DFT results

Co2GePd2Si5 (P4mm) was studied in LDA (remark: doubtful: it includes the strain energy of another functional's geometry), where its E_f equals -0.27 eV/atom.

Al2PAs (P-4m2) was studied in PBE+D3(BJ) (remark: doubtful: it includes the strain energy of another functional's geometry), where its E_f equals -0.49 eV/atom.

Within GGA-PBE, NbTa2N3 (Imm2) (remark: doubtful: it includes the strain energy of another functional's geometry) is found to have an E_f of -1.38 eV/atom.

Within SevenNet-l3i5 (machine-learned potential), CdPbSe2 (P-6m2) (remark: doubtful: it includes the strain energy of another functional's geometry) is found to have an E_f of -0.35 eV/atom.

Cu2SSe (R-3m) was studied in LDA (remark: doubtful: it includes the strain energy of another functional's geometry), where its E_f equals -0.10 eV/atom.

Within PET-OMAD-S (machine-learned potential), SnWTe4 (P2/m) is found to have an E_f of 0.00 eV/atom.

NbMo2Ge6 (C222) was studied in r²SCAN (remark: doubtful: it includes the strain energy of another functional's geometry), where its E_f equals -0.16 eV/atom.

Re4V9As (P6_3/mmc) was studied in GGA-PBE, where its E_f equals 0.01 eV/atom.